Calculated properties

1. monoclinic Mg2CdTe3 (Cc, monoclinic): AMSET without the carriers' screening of phonons (r2SCAN's bands fitted to HSE06's, with spin-orbit coupling) relative contribution of polar optical phonons to electron scattering in the pure crystal at 600 K 96 %, n-type power factor anisotropy at 600 K (AMSET, best-axis peak over worst-axis value at the same doping) 1.0, peak n-type thermoelectric power factor S²σ at 600 K along the most favorable axis, from AMSET 3.8 μW/(cm K²), AMSET n-type conductivity at 600 K for n = 10¹⁹ cm⁻³ 115 S/cm, electron drift mobility μ computed using AMSET at a carrier density of 10¹⁹ cm⁻³ and 600 K 72 cm² V⁻¹ s⁻¹
2. monoclinic Sr5P8 (C2/m, monoclinic): AMSET without the carriers' screening of phonons (r2SCAN's bands fitted to HSE06's, with spin-orbit coupling) relative contribution of polar optical phonons to electron scattering in the pure crystal at 600 K 96 %, n-type power factor anisotropy at 600 K (AMSET, best-axis peak over worst-axis value at the same doping) 2.8, peak n-type thermoelectric power factor S²σ at 600 K along the most favorable axis, from AMSET 13.0 μW/(cm K²), AMSET n-type conductivity at 600 K for n = 10¹⁹ cm⁻³ 13 S/cm, electron drift mobility μ computed using AMSET at a carrier density of 10¹⁹ cm⁻³ and 600 K 8 cm² V⁻¹ s⁻¹